Relaxed structures from a DFT study of interstitial Pt in Al7BN8 (Cm)

They can include metastable forms and reference structures, such as a clean host or a free molecule. Learned potentials proposed many of the starting structures, and made any amorphous part.

A periodic cell (Al105B15N120Pt, charge +1, atomic moments summing to 0.8 μB), relaxed in r2SCAN:
241
Lattice="9.7746 -9.1373 5.2844 -9.7746 -9.1373 -5.2844 4.8652 -9.1373 -10.5552" pbc="T T T"
Al 0.033 -22.855 -13.118
Al 0.033 -19.786 -13.118
N -1.894 -19.679 -13.081
N -1.847 -16.864 -13.063
Al 0.063 -16.759 -13.135
Al -4.833 -16.698 -13.123
Al 0.073 -13.694 -13.131
N 0.782 -21.32 -12.282
N 0.631 -18.273 -12.263
N -4.226 -15.204 -12.258
N 0.809 -15.233 -12.293
B -2.429 -18.205 -12.238
Al -2.388 -15.212 -12.249
N 2.986 -15.305 -10.807
N 2.959 -21.321 -10.672
N -1.904 -18.262 -10.658
N -1.889 -12.183 -10.664
N 3.119 -24.348 -10.531
Al 0.087 -21.321 -10.532
Al 4.86 -21.321 -10.527
Al -0.009 -18.268 -10.54
N 3.119 -18.293 -10.531
Al -4.891 -15.215 -10.544
N -1.755 -15.224 -10.521
Al 0.111 -15.239 -10.534
Al 0.005 -12.183 -10.544
N 3.172 -12.183 -10.538
Al 2.494 -13.82 -9.81
Al 2.494 -10.546 -9.81
N 5.591 -13.739 -9.714
N 5.591 -10.627 -9.714
N 5.476 -25.922 -9.615
Al 2.472 -22.863 -9.635
N 5.487 -22.818 -9.617
N 0.587 -19.778 -9.633
Al 2.472 -19.778 -9.635
N 5.487 -19.823 -9.617
N 0.621 -16.769 -9.623
Al 2.502 -16.802 -9.641
N -4.282 -16.721 -9.626
Al -2.401 -16.71 -9.63
N 5.476 -16.72 -9.615
N -4.262 -13.725 -9.626
Al -2.388 -13.729 -9.635
N 0.63 -13.686 -9.615
N 0.63 -10.68 -9.615
N 3.281 -14.236 -8.156
N 3.28 -10.128 -8.156
Pt 3.143 -12.182 -7.964
Al 0.052 -19.815 -7.854
Al 9.838 -16.745 -7.851
Al 5.12 -13.879 -7.948
Al -4.808 -13.691 -7.856
Al -4.808 -10.673 -7.856
Al 5.12 -10.486 -7.948
N 3.03 -22.936 -7.795
Al 4.948 -22.84 -7.839
N 7.932 -22.711 -7.781
N 7.931 -19.93 -7.781
Al 4.949 -19.802 -7.84
Al 9.847 -19.81 -7.846
N 3.031 -19.705 -7.795
N 3.028 -17.016 -7.777
Al 0.068 -16.753 -7.849
Al 4.942 -16.806 -7.839
N -1.846 -16.621 -7.791
N 7.928 -16.639 -7.779
N -1.828 -13.821 -7.788
Al 0.069 -13.752 -7.837
N 7.881 -13.825 -7.797
N -6.72 -10.785 -7.805
Al 0.068 -10.614 -7.838
N -1.829 -10.545 -7.788
N 3.027 -7.35 -7.776
N 0.644 -21.32 -6.993
Al 2.485 -21.321 -6.969
N 5.717 -21.321 -6.996
B 7.346 -21.321 -6.987
N 10.446 -21.32 -6.972
N 0.808 -18.291 -7.016
B 2.464 -18.317 -7.021
N 5.549 -18.3 -6.974
Al 7.387 -18.291 -6.964
N 10.583 -18.27 -7.009
Al 2.507 -15.397 -6.983
N 5.76 -15.306 -6.968
B 7.346 -15.298 -6.953
N -4.054 -15.224 -7.013
B -2.433 -15.233 -6.986
N 0.672 -15.239 -6.97
N 10.406 -15.23 -6.979
B -7.29 -12.183 -7.024
N -4.212 -12.182 -6.996
Al -2.382 -12.183 -6.97
N 5.402 -12.183 -7.032
Al 7.347 -12.183 -6.999
N -4.054 -9.141 -7.013
B -2.433 -9.132 -6.986
N 0.671 -9.127 -6.97
N 5.76 -9.06 -6.968
Al 2.506 -8.968 -6.982
N 0.717 -12.183 -6.8
B 2.115 -12.183 -6.335
N 12.76 -18.198 -5.522
N 2.987 -18.291 -5.382
N -1.915 -15.224 -5.398
N 7.871 -15.241 -5.373
N -6.741 -12.183 -5.432
N -1.915 -9.141 -5.398
N 2.987 -6.074 -5.382
N 3.143 -21.32 -5.25
Al 0.134 -18.282 -5.258
Al 4.883 -18.288 -5.26
Al -0.021 -15.243 -5.261
Al 9.766 -15.235 -5.256
Al -4.861 -12.183 -5.282
N 7.964 -12.183 -5.269
N -6.614 -9.113 -5.269
Al -4.749 -9.123 -5.26
Al -0.022 -9.123 -5.261
Al 0.134 -6.084 -5.258
Al 5.018 -21.32 -5.243
N 8.019 -18.28 -5.236
Al 9.885 -18.264 -5.25
N 3.116 -15.223 -5.244
Al 5 -15.242 -5.24
N -1.839 -12.183 -5.206
Al 4.831 -12.183 -5.242
N 3.116 -9.142 -5.244
Al 5.001 -9.124 -5.24
Al -0.024 -12.183 -5.062
N 2.866 -12.183 -5.098
N 0.62 -19.827 -4.365
Al 2.499 -19.835 -4.36
Al 7.386 -19.775 -4.35
Al -2.392 -16.787 -4.38
N 0.621 -16.731 -4.358
Al 2.501 -16.748 -4.352
Al 12.276 -16.702 -4.356
N 5.465 -13.679 -4.357
Al 7.359 -13.681 -4.362
N 5.465 -10.687 -4.357
Al 7.359 -10.686 -4.362
Al -7.196 -10.631 -4.414
Al -7.273 -7.65 -4.352
N -4.266 -7.584 -4.356
Al -2.392 -7.578 -4.38
N 0.621 -7.635 -4.358
Al 2.501 -7.617 -4.352
N 0.62 -4.539 -4.365
Al 2.499 -4.53 -4.36
N 5.513 -19.777 -4.342
N 5.492 -16.782 -4.341
Al 7.373 -16.794 -4.346
N 10.396 -16.735 -4.339
N 0.561 -13.756 -4.295
N -4.301 -13.692 -4.344
Al -2.432 -13.696 -4.334
N 10.361 -13.725 -4.348
N -4.301 -10.673 -4.343
Al -2.432 -10.669 -4.334
N 0.561 -10.61 -4.295
Al 2.432 -13.834 -4.223
Al 2.432 -10.531 -4.223
N -1.844 -16.848 -2.557
Al 0.075 -16.758 -2.583
Al 9.842 -16.75 -2.564
Al 4.959 -16.744 -2.564
Al 4.955 -13.722 -2.558
Al 9.825 -13.688 -2.569
Al 4.955 -10.643 -2.558
Al 0.075 -7.608 -2.583
Al 4.959 -7.621 -2.564
N -1.844 -7.518 -2.556
Al 0.089 -4.582 -2.592
N 7.928 -16.881 -2.507
N 3.046 -16.623 -2.51
Al 0.038 -13.711 -2.514
N -1.868 -13.576 -2.501
N 7.906 -13.578 -2.525
N -1.868 -10.79 -2.501
N 7.906 -10.788 -2.525
Al 0.037 -10.655 -2.514
N 3.046 -7.742 -2.51
N -1.827 -4.693 -2.544
N 3.055 -4.443 -2.52
N 3.035 -13.854 -2.45
N 3.035 -10.512 -2.45
B -2.407 -6.144 -1.751
N 0.852 -3.045 -1.766
N 0.676 -18.268 -1.737
Al 2.512 -18.273 -1.705
Al -2.394 -15.228 -1.698
N 0.821 -15.238 -1.707
B 2.46 -15.233 -1.67
N 5.547 -15.231 -1.704
Al 7.387 -15.227 -1.696
N 10.582 -15.212 -1.731
B 12.238 -15.186 -1.737
B -2.447 -12.183 -1.7
N 0.648 -12.183 -1.694
Al 2.491 -12.183 -1.665
N 5.695 -12.182 -1.73
B 7.331 -12.182 -1.717
Al -2.394 -9.138 -1.698
N 0.821 -9.127 -1.707
B 2.46 -9.132 -1.67
N 5.547 -9.133 -1.704
Al 7.387 -9.138 -1.696
N 0.676 -6.098 -1.736
Al 2.512 -6.092 -1.705
Al -2.353 -3.045 -1.736
N 2.982 -15.233 -0.091
N 7.865 -12.183 -0.129
N 2.982 -9.133 -0.091
Al 0.023 -18.267 -0.023
Al 0.13 -15.23 0.045
Al 4.884 -15.227 0.015
N 8.031 -15.228 0.023
N 3.14 -12.183 0.048
Al 5.017 -12.183 0.035
Al 9.766 -12.183 0.006
Al 0.13 -9.137 0.045
Al 4.884 -9.139 0.015
N 8.031 -9.137 0.023
Al 0.023 -6.099 -0.023
N 3.161 -6.116 0.016
Al 5.025 -6.106 0.024
Al 0.215 -3.046 -0.007
Al 2.503 -13.673 0.937
N 5.508 -13.729 0.928
Al 7.39 -13.736 0.907
Al 2.503 -10.693 0.937
N 5.508 -10.636 0.928
Al 7.39 -10.63 0.907
Al 2.501 -7.579 0.932
N 5.508 -7.645 0.928
Al 2.578 -4.597 0.871
Al 9.863 -10.647 2.692
N 7.947 -10.536 2.74
B 7.367 -9.085 3.533

A periodic cell (Al105B15N120Pt, charge +3, atomic moments summing to 0.9 μB), relaxed in r2SCAN with forces of up to 0.13 eV/Å left:
241
Lattice="9.7746 -9.1373 5.2844 -9.7746 -9.1373 -5.2844 4.8652 -9.1373 -10.5552" pbc="T T T"
N -1.845 -19.843 -13.272
Al -4.866 -16.681 -13.141
Al 0.081 -16.734 -13.116
Al 0.05 -13.686 -13.146
N -1.852 -16.786 -12.999
N 0.764 -21.321 -12.304
N 0.62 -18.274 -12.28
N -4.259 -15.194 -12.274
N 0.807 -15.207 -12.281
Al -2.429 -15.116 -12.236
B -2.48 -17.757 -11.996
N 2.93 -21.321 -10.672
N 2.967 -15.205 -10.664
N -1.956 -12.183 -10.688
Al 4.842 -21.321 -10.55
N -1.899 -18.172 -10.648
Al -4.92 -15.219 -10.557
Al -0.079 -12.183 -10.581
N 3.129 -12.183 -10.579
N 3.116 -24.389 -10.53
Al 0.199 -21.321 -10.499
N 3.116 -18.253 -10.53
Al 0.011 -18.244 -10.547
N -1.793 -15.204 -10.521
Al 0.075 -15.221 -10.538
Al 4.855 -15.221 -10.53
Al 4.855 -9.146 -10.531
N -4.297 -13.728 -9.652
Al 2.369 -13.685 -9.703
Al 2.369 -10.681 -9.703
N 5.488 -25.936 -9.61
Al 2.484 -22.896 -9.637
N 5.464 -22.822 -9.636
N 5.464 -19.82 -9.636
N 0.602 -19.742 -9.633
Al 2.485 -19.745 -9.638
Al 2.474 -16.766 -9.641
N -4.297 -16.705 -9.613
N 0.6 -16.747 -9.633
N 5.488 -16.706 -9.61
Al -2.422 -16.646 -9.563
Al -2.427 -13.717 -9.632
N 0.527 -13.667 -9.648
N 5.567 -13.689 -9.596
N 0.527 -10.699 -9.648
N 5.567 -10.678 -9.596
Pt 4.279 -12.183 -8.459
N 7.929 -13.661 -7.988
Al 4.918 -22.837 -7.861
Al 0.059 -19.797 -7.855
Al 4.918 -19.805 -7.861
Al 9.824 -19.818 -7.862
Al 4.909 -16.823 -7.857
Al 0.068 -16.725 -7.85
Al -4.819 -13.702 -7.882
Al 0.016 -13.723 -7.852
N -6.737 -10.771 -7.856
Al -4.819 -10.664 -7.882
Al 0.016 -10.643 -7.852
N 3.011 -22.978 -7.798
N 7.908 -22.687 -7.805
N 7.908 -19.954 -7.805
N 3.011 -19.664 -7.799
N 3.022 -16.851 -7.801
Al 9.855 -16.77 -7.832
N -1.85 -16.613 -7.769
Al 6.056 -13.865 -7.766
N -1.88 -13.838 -7.793
N 2.8 -13.47 -7.807
N 2.8 -10.896 -7.807
N -1.881 -10.528 -7.793
Al 6.056 -10.501 -7.766
N 3.022 -7.516 -7.8
N 7.922 -16.718 -7.714
B -7.272 -12.183 -7.124
N 0.637 -21.32 -7.013
Al 2.474 -21.321 -6.995
N 5.682 -21.321 -7.023
B 7.308 -21.321 -7.007
N 10.412 -21.32 -6.987
Al 7.345 -18.388 -6.951
N 0.806 -18.26 -7.018
B 2.427 -18.27 -6.989
N 5.516 -18.31 -6.989
N 10.582 -18.296 -6.996
N -4.076 -15.232 -7.023
B -2.449 -15.226 -6.987
N 0.661 -15.211 -6.99
Al 2.504 -15.204 -6.978
N 10.394 -15.229 -6.996
N -4.22 -12.183 -7.048
Al -2.39 -12.183 -6.985
N 0.658 -12.183 -6.959
N 0.661 -9.155 -6.99
Al 2.504 -9.163 -6.978
N -4.077 -9.134 -7.023
B -2.449 -9.14 -6.986
N 5.806 -15.43 -6.893
B 2.216 -12.183 -6.946
N 5.809 -12.183 -6.86
Al 7.71 -12.183 -6.932
N 5.806 -8.937 -6.892
B 7.294 -15.748 -6.711
N -6.726 -12.183 -5.581
N 2.96 -18.26 -5.413
N 12.741 -18.299 -5.38
N 7.875 -15.332 -5.364
N -1.925 -15.231 -5.391
N 2.939 -12.183 -5.395
N -1.925 -9.136 -5.391
N 2.961 -6.106 -5.413
N 3.118 -21.32 -5.277
Al 4.992 -21.32 -5.266
Al 0.108 -18.266 -5.267
Al 4.855 -18.285 -5.272
Al 9.85 -18.282 -5.254
Al 9.785 -15.26 -5.262
Al -0.022 -15.228 -5.272
N 3.122 -15.215 -5.254
Al -4.814 -12.184 -5.337
Al 4.853 -12.183 -5.261
N 3.122 -9.151 -5.254
N -6.627 -9.108 -5.289
Al -4.74 -9.111 -5.275
Al -0.022 -9.139 -5.272
Al 0.108 -6.1 -5.266
N 7.982 -18.299 -5.236
Al 4.972 -15.248 -5.19
N -1.811 -12.183 -5.239
Al 0.048 -12.183 -5.203
N 8.093 -12.184 -5.183
Al 4.973 -9.119 -5.189
Al -7.102 -10.693 -4.55
N 0.601 -19.818 -4.388
Al 2.48 -19.823 -4.405
N 5.478 -19.776 -4.368
Al -2.4 -16.793 -4.363
N 0.593 -16.728 -4.352
Al 2.47 -16.716 -4.373
Al 12.249 -16.738 -4.356
N -4.288 -13.691 -4.393
Al -2.404 -13.684 -4.361
Al 2.457 -13.734 -4.352
N 5.497 -13.685 -4.359
N -4.288 -10.676 -4.393
Al -2.404 -10.682 -4.361
N 5.497 -10.681 -4.359
Al 2.457 -10.632 -4.351
Al 2.47 -7.651 -4.372
Al -7.273 -7.638 -4.358
Al -2.4 -7.573 -4.362
N 0.593 -7.638 -4.352
N 0.601 -4.549 -4.388
Al 2.481 -4.543 -4.405
Al 7.348 -19.786 -4.348
Al 7.352 -16.858 -4.278
N 5.477 -16.799 -4.328
N 10.375 -16.757 -4.348
N 10.377 -13.762 -4.348
N 0.578 -13.733 -4.34
Al 7.377 -13.69 -4.342
Al 7.377 -10.678 -4.342
N 0.578 -10.633 -4.34
N -4.293 -7.577 -4.344
Al 0.06 -16.77 -2.57
Al 9.842 -16.778 -2.565
Al 4.93 -16.74 -2.56
Al -4.799 -13.726 -2.622
Al 0.052 -13.702 -2.562
Al 4.944 -13.718 -2.57
Al 9.833 -13.706 -2.57
Al 0.052 -10.665 -2.561
Al -4.798 -10.64 -2.622
Al 4.944 -10.648 -2.57
Al 0.06 -7.597 -2.57
Al 4.93 -7.625 -2.56
Al 0.064 -4.597 -2.626
N 3.038 -4.458 -2.572
N -1.862 -16.89 -2.513
N 7.924 -16.891 -2.484
N 3.019 -16.617 -2.529
N 3.025 -13.833 -2.517
N -1.873 -13.581 -2.512
N 7.915 -13.595 -2.517
N -1.873 -10.786 -2.512
N 7.915 -10.771 -2.517
N 3.025 -10.534 -2.516
N 3.019 -7.75 -2.528
N -1.862 -7.477 -2.513
N -1.848 -4.692 -2.537
Al -2.396 -3.046 -1.764
N 0.856 -3.046 -1.838
N 0.65 -18.295 -1.694
Al 2.493 -18.263 -1.735
Al -2.393 -15.235 -1.699
N 0.811 -15.239 -1.728
B 2.44 -15.229 -1.718
N 5.531 -15.23 -1.709
Al 7.372 -15.234 -1.691
N 10.581 -15.244 -1.733
B 12.201 -15.233 -1.704
B -2.438 -12.183 -1.72
N 0.637 -12.184 -1.709
Al 2.48 -12.183 -1.702
N 5.697 -12.183 -1.741
B 7.325 -12.183 -1.717
Al -2.392 -9.132 -1.699
N 0.812 -9.128 -1.728
B 2.44 -9.137 -1.717
N 5.531 -9.136 -1.709
Al 7.372 -9.132 -1.691
B -2.433 -6.081 -1.731
N 0.649 -6.072 -1.694
Al 2.493 -6.104 -1.734
N 2.971 -15.23 -0.106
N 7.855 -12.183 -0.13
N 2.971 -9.137 -0.106
Al 0.218 -3.046 -0.147
Al 0.13 -15.24 0.025
Al 4.871 -15.219 0.006
N 8.009 -15.229 0.028
N 3.127 -12.184 0.019
Al 5.003 -12.183 0.018
Al 9.754 -12.183 -0.014
Al 0.13 -9.127 0.025
Al 4.871 -9.147 0.006
N 8.009 -9.137 0.028
N 3.147 -6.122 -0.004
Al 5.034 -6.118 0.009
Al 2.672 -4.536 0.734
Al 2.481 -13.668 0.907
N 5.492 -13.726 0.921
Al 7.371 -13.735 0.898
Al 2.481 -10.7 0.907
N 5.492 -10.64 0.921
Al 7.371 -10.631 0.898
N 5.481 -7.651 0.94
Al 2.501 -7.591 0.927
Al 9.838 -10.633 2.658
N 7.926 -10.537 2.747
B 7.342 -9.148 3.553

A periodic cell (Al42B6N48Pt, charge +4), relaxed in HSE06 with forces of up to 0.12 eV/Å left:
97
Lattice="9.7657 0 0.0055 4.8829 -9.1373 0.0027 -0.0177 0 -10.5579" pbc="T T T"
Al 9.682 -6.03 -10.54
Al 9.682 -0.062 -10.54
N 7.828 -3.045 -10.383
Al 2.847 -4.619 -9.72
N 5.243 -4.581 -9.665
Al 7.118 -4.591 -9.683
Al 2.858 -1.475 -9.722
N 5.24 -1.511 -9.667
Al 7.116 -1.501 -9.685
N 5.439 -7.701 -9.607
Al 7.317 -7.63 -9.623
Al 12.199 -7.6 -9.62
N 10.321 -7.528 -9.604
N 10.432 -4.532 -9.623
N 10.431 -1.558 -9.621
Pt 9.106 -3.045 -8.725
N 2.977 -4.582 -7.89
N 7.704 -4.303 -7.864
N 7.701 -1.79 -7.865
N 2.982 -1.525 -7.896
Al 9.804 -7.678 -7.839
Al 4.921 -7.551 -7.843
Al 10.854 -4.765 -7.819
Al 4.88 -4.573 -7.833
Al 4.881 -1.521 -7.833
Al 1.097 -1.326 -7.826
N 7.903 -7.651 -7.722
N 12.785 -7.579 -7.721
N 10.459 -3.045 -7.071
N 5.53 -6.044 -7
Al 7.386 -5.959 -6.969
Al 2.681 -3.05 -6.954
N 5.543 -3.046 -6.978
B 7.127 -3.046 -6.981
Al 7.385 -0.132 -6.969
N 5.53 -0.048 -7
N 5.792 -8.929 -6.898
N 10.672 -6.298 -6.896
B 7.28 -8.635 -6.722
B 12.165 -6.584 -6.726
N 7.869 -9.023 -5.382
N 12.753 -6.204 -5.38
N 7.781 -3.046 -5.439
Al 9.778 -9.119 -5.257
Al 4.895 -6.11 -5.26
Al 9.686 -3.045 -5.341
Al 4.952 -9.113 -5.211
N 7.981 -6.053 -5.246
Al 9.835 -6.115 -5.208
N 3.101 -3.046 -5.229
Al 4.978 -3.046 -5.196
N 7.981 -0.039 -5.247
Al 2.454 -4.581 -4.42
N 5.467 -4.604 -4.354
N 10.346 -4.54 -4.422
N 10.345 -1.55 -4.422
Al 2.454 -1.51 -4.421
N 5.467 -1.487 -4.354
Al 12.232 -7.72 -4.291
N 5.478 -7.591 -4.318
N 10.36 -7.636 -4.316
Al 7.349 -7.507 -4.291
Al 7.34 -4.573 -4.346
Al 7.34 -1.518 -4.346
Al 4.927 -7.643 -2.554
Al 9.811 -7.585 -2.551
Al 4.966 -4.569 -2.586
Al 9.797 -4.598 -2.633
N 3.031 -4.436 -2.594
N 3.03 -1.657 -2.594
Al 4.966 -1.522 -2.586
Al 9.798 -1.493 -2.633
N 12.778 -7.773 -2.481
N 7.896 -7.457 -2.482
N 7.898 -4.691 -2.495
N 7.899 -1.401 -2.495
B 2.451 -3.047 -2.121
N 10.649 -3.045 -1.948
Al 7.341 -9.126 -1.724
N 10.574 -9.123 -1.734
B 12.191 -9.134 -1.715
N 5.691 -6.104 -1.737
B 7.308 -6.095 -1.717
N 10.391 -6.057 -1.691
Al 12.224 -6.104 -1.721
N 5.563 -3.046 -1.728
Al 7.422 -3.046 -1.66
N 0.624 -0.034 -1.696
N 2.94 -3.048 -0.152
Al 10.785 -3.044 -0.159
N 7.795 -6.071 -0.084
Al 4.856 -3.048 -0.077
N 7.794 -0.022 -0.085
N 8.001 -9.057 -0.012
Al 9.868 -9.033 -0.018
Al 4.984 -6.195 -0.02
N 12.883 -6.172 -0.009

A periodic cell (Al42B6N48Pt, charge +3, net moment 1 μB), relaxed in HSE06 with forces of up to 0.24 eV/Å left:
97
Lattice="9.7657 0 0.0055 4.8829 -9.1373 0.0027 -0.0177 0 -10.5579" pbc="T T T"
N 7.977 -9.097 -10.55
Al 9.704 -6.074 -10.521
N 12.86 -6.133 -10.547
Al 9.704 -0.018 -10.521
Al 2.603 -4.537 -9.836
Al 2.605 -1.554 -9.835
N 5.387 -4.543 -9.707
Al 7.235 -4.55 -9.729
N 5.386 -1.549 -9.707
Al 7.235 -1.543 -9.73
N 5.449 -7.661 -9.604
Al 7.33 -7.638 -9.624
N 10.332 -7.568 -9.602
Al 12.213 -7.591 -9.621
N 10.395 -4.539 -9.588
N 10.396 -1.553 -9.588
Pt 9.127 -3.046 -8.494
N 3.001 -4.532 -8.006
N 3.001 -1.558 -8.004
Al 4.891 -4.573 -7.92
Al 4.892 -1.519 -7.919
Al 9.806 -7.673 -7.84
Al 4.922 -7.555 -7.842
Al 10.909 -4.727 -7.77
N 7.661 -4.302 -7.834
N 7.66 -1.79 -7.835
Al 1.142 -1.364 -7.776
N 7.904 -7.64 -7.718
N 12.785 -7.589 -7.715
N 5.51 -6.037 -7.013
Al 7.364 -5.954 -6.969
Al 2.797 -3.045 -6.952
N 5.498 -3.046 -6.986
B 7.075 -3.046 -6.978
N 5.511 -0.054 -7.013
Al 7.364 -0.138 -6.969
N 5.802 -8.934 -6.896
N 10.685 -6.294 -6.894
N 10.646 -3.045 -6.896
B 7.282 -8.625 -6.718
B 12.164 -6.605 -6.715
N 7.869 -9.033 -5.384
N 12.751 -6.197 -5.382
N 7.787 -3.046 -5.425
Al 9.774 -9.125 -5.269
Al 4.891 -6.104 -5.272
N 7.986 -6.062 -5.255
Al 9.716 -3.046 -5.293
N 7.987 -0.029 -5.255
Al 4.96 -9.115 -5.206
Al 9.842 -6.114 -5.203
N 3.144 -3.046 -5.197
Al 5 -3.046 -5.187
Al 2.463 -4.561 -4.38
N 5.477 -4.615 -4.357
Al 7.347 -4.585 -4.354
N 10.353 -4.552 -4.389
Al 2.463 -1.531 -4.38
N 5.478 -1.476 -4.357
Al 7.347 -1.507 -4.354
N 10.352 -1.539 -4.389
Al 12.234 -7.717 -4.291
N 5.479 -7.586 -4.319
N 10.361 -7.642 -4.316
Al 7.352 -7.513 -4.293
Al 4.94 -4.582 -2.593
Al 9.817 -4.602 -2.615
N 3.023 -4.47 -2.564
N 3.022 -1.622 -2.565
Al 4.94 -1.51 -2.593
Al 9.817 -1.49 -2.615
N 12.787 -7.775 -2.485
Al 4.937 -7.637 -2.546
Al 9.82 -7.592 -2.543
N 7.904 -7.454 -2.488
N 7.907 -4.71 -2.52
N 7.908 -1.382 -2.52
N 10.602 -3.045 -1.852
B 2.472 -3.046 -1.845
N 5.542 -3.046 -1.781
Al 7.369 -3.046 -1.773
Al 7.357 -9.117 -1.719
N 10.583 -9.127 -1.729
B 12.2 -9.133 -1.722
N 5.7 -6.102 -1.732
B 7.317 -6.096 -1.724
N 10.402 -6.07 -1.675
Al 12.24 -6.112 -1.717
N 0.636 -0.022 -1.68
N 2.983 -3.046 -0.321
Al 9.973 -3.046 -0.161
N 7.832 -6.086 -0.093
Al 4.871 -3.046 -0.1
N 7.833 -0.007 -0.093
Al 9.87 -9.096 -0.002
Al 4.987 -6.134 -0.004
N 8.012 -3.046 -0.03

A periodic cell (Al42B6N48Pt, charge +1, net moment 1 μB), relaxed in HSE06:
97
Lattice="9.7657 0 0.0055 4.8829 -9.1373 0.0027 -0.0177 0 -10.5579" pbc="T T T"
N 3.163 0.001 -10.554
Al 9.901 -9.111 -10.532
Al 5.019 -6.118 -10.535
N 12.929 -6.092 -10.548
Al 4.915 -3.046 -10.545
N 8.047 -3.046 -10.516
Al 7.376 -4.698 -9.81
Al 7.377 -1.395 -9.809
Al 2.565 -4.585 -9.691
N 10.482 -4.6 -9.715
Al 2.565 -1.506 -9.691
N 10.483 -1.491 -9.715
Al 7.398 -7.675 -9.633
N 5.512 -7.648 -9.616
N 10.395 -7.58 -9.613
Al 12.281 -7.553 -9.63
N 5.509 -4.555 -9.614
N 5.509 -1.536 -9.614
N 8.165 -5.087 -8.162
N 8.165 -1.008 -8.159
Al 9.998 -4.735 -7.954
Pt 8.028 -3.047 -7.978
Al 9.998 -1.358 -7.954
N 7.944 -7.87 -7.773
Al 4.962 -7.586 -7.845
Al 9.845 -7.643 -7.843
N 12.826 -7.36 -7.77
N 3.027 -4.652 -7.802
Al 4.943 -4.598 -7.835
Al 4.943 -1.492 -7.835
N 3.027 -1.437 -7.801
N 5.776 -9.088 -6.979
B 7.372 -9.135 -6.98
Al 12.28 -8.984 -6.989
Al 7.397 -6.246 -6.993
N 5.565 -6.077 -6.974
N 10.659 -6.14 -6.975
B 12.253 -6.097 -6.974
Al 2.453 -3.046 -6.993
N 10.28 -3.047 -7.045
N 5.565 -0.014 -6.973
N 5.608 -3.044 -6.809
B 7 -3.046 -6.349
N 12.759 -6.073 -5.388
N 2.993 -0.02 -5.392
Al 5.001 -9.131 -5.259
Al 4.878 -6.092 -5.262
N 8.001 -6.088 -5.257
Al 9.884 -6.098 -5.255
Al 9.719 -3.046 -5.254
Al 4.879 0 -5.261
N 8.001 -0.004 -5.257
N 3.017 -3.046 -5.241
Al 4.848 -3.045 -5.081
N 7.759 -3.046 -5.123
N 5.502 -7.591 -4.363
Al 7.381 -7.607 -4.376
N 10.384 -7.637 -4.36
Al 12.263 -7.623 -4.373
N 10.34 -4.544 -4.363
N 10.34 -1.547 -4.364
Al 2.453 -4.554 -4.347
N 5.455 -4.606 -4.306
Al 2.452 -1.538 -4.347
N 5.456 -1.485 -4.304
Al 7.326 -4.69 -4.243
Al 7.327 -1.402 -4.242
N 12.812 -7.726 -2.552
Al 4.963 -7.624 -2.589
Al 9.846 -7.606 -2.585
N 7.929 -7.504 -2.555
Al 9.849 -4.588 -2.569
Al 9.849 -1.503 -2.568
N 7.934 -4.727 -2.474
Al 4.945 -4.572 -2.527
N 3.035 -4.43 -2.518
N 3.034 -1.662 -2.518
Al 4.945 -1.52 -2.526
N 7.935 -1.365 -2.474
N 10.611 -3.045 -1.758
N 5.566 -9.126 -1.733
Al 7.399 -9.136 -1.708
N 10.605 -9.12 -1.727
B 12.251 -9.073 -1.729
B 7.368 -6.156 -1.732
N 5.722 -6.108 -1.73
N 10.449 -6.102 -1.73
Al 12.282 -6.093 -1.705
B 2.478 -3.046 -1.738
N 5.575 -3.045 -1.702
Al 7.411 -3.046 -1.708
N 12.774 -9.044 -0.231
N 7.891 -6.186 -0.234
N 3.05 -3.046 -0.157
Al 4.914 -9.127 -0.017
Al 9.797 -6.102 -0.014
Al 9.975 -3.046 0.004
